WSe₃ in Pm-3m, +2.4% biaxial (001) strain at constant perpendicular cell length | GGA-PBEsol (remark: without LO-TO splitting) | highest optical phonon frequency at Γ: 231 cm⁻¹
Sc4AlGa3 in Cm, at 10 GPa | PET-OMAD-S (machine-learned potential) (remark: without LO-TO splitting) | highest optical phonon frequency at Γ: 380 cm⁻¹
B4PAsSb2 in R3m, +0.5% uniaxial strain along [11-20] | HSE (remark: without LO-TO splitting) | highest optical phonon frequency at Γ: 778 cm⁻¹
Cu₅Cr in Cmmm | PET-OMat-S (machine-learned potential) (remark: not the ground state; without LO-TO splitting) | highest optical phonon frequency at Γ: 255 cm⁻¹
Al₃Ir₄Mo in P4/mmm | GGA-PBEsol (remark: without LO-TO splitting) | highest optical phonon frequency at Γ: 372 cm⁻¹
hexagonal Pd₂Ge in P-62m, biaxially strained by +3% in the (0001) plane | SevenNet-l3i5 (machine-learned potential) (remark: without LO-TO splitting) | highest optical phonon frequency at Γ: 203 cm⁻¹
Ca3Zr2TiN6 in C2/m | r²SCAN (remark: without LO-TO splitting) | highest optical phonon frequency at Γ: 639 cm⁻¹
Rh2FeAl in P4/mmm | MACE-MPA-0 (machine-learned potential) (remark: without LO-TO splitting) | highest optical phonon frequency at Γ: 293 cm⁻¹
full-Heusler AlCo₂Mn, +1.6% biaxial (001) strain at constant perpendicular cell length | HSE12s (remark: doubtful; without LO-TO splitting) | highest optical phonon frequency at Γ: 256 cm⁻¹
Bi₂Si₂O₇ in C2/m | SevenNet-l3i5 (machine-learned potential) (remark: without LO-TO splitting) | highest optical phonon frequency at Γ: 1006 cm⁻¹
In₂CuAgS₄ in I-4, at p = 4 GPa | HSE (remark: without LO-TO splitting) | highest optical phonon frequency at Γ: 347 cm⁻¹
barium monoferrite (Fe₂BaS₄) in I4/m | HSE (remark: without LO-TO splitting) | highest optical phonon frequency at Γ: 398 cm⁻¹